At the DFT-r2SCAN level, Th3TlC2(10-10) surface (No. 194) (remark: perhaps lowered by a distortion) shows a γ_surf of 1.00 J m-2.
According to DFT-r2SCAN, Na6Be8O11(11-1) surface (No. 2) has a γ_surf of 0.74 J m-2.
At the DFT-r2SCAN level, LaPd2GeSb(101) surface (No. 129) shows a γ_surf of 1.06 J m-2.
According to r2SCAN+rVV10, the (103) surface of defect chalcopyrite CdGa2Te4 (I-4) has a γ_surf of 0.51 J m-2.
According to DFT-r2SCAN, the (001) surface of Ca2GaGeN (P21/m) has a γ_surf of 0.81 J m-2.
At the DFT-r2SCAN level, pyrite-type OsS2(110) surface (No. 205) shows a γ_surf of 1.80 J m-2.
At the DFT-r2SCAN level, Ba(BrO3)2(100) surface (No. 43) shows a γ_surf of 0.30 J m-2.
At the DFT-r2SCAN level, CaNbO4(111) surface (No. 14) shows a γ_surf of 0.81 J m-2.
At the r2SCAN+rVV10 level, CaTh3N4(010) surface (No. 65) shows a γ_surf of 1.18 J m-2.
At the DFT-r2SCAN level, Fe3CoGa(112) surface (No. 8) shows a γ_surf of 2.11 J m-2.
According to DFT-r2SCAN, SrCa3O4(210) surface (No. 221) has a γ_surf of 1.10 J m-2.
According to r2SCAN+rVV10, CaHgZn2Te4(110) surface (No. 121) has a γ_surf of 0.36 J m-2.
At the DFT-PBEsol level, Ti10Sn3Sb3(11-22) surface (No. 189) shows a γ_surf of 1.51 J m-2.
At the DFT-PBEsol level, BaLu2Te4(100) surface (No. 62) shows a γ_surf of 0.43 J m-2.
At the DFT-r2SCAN level, Ti5Sb(010) surface (No. 65) shows a γ_surf of 1.31 J m-2.
At the DFT-r2SCAN level, the (301) surface of TiTa8 (I4/mmm) shows a γ_surf of 2.46 J m-2.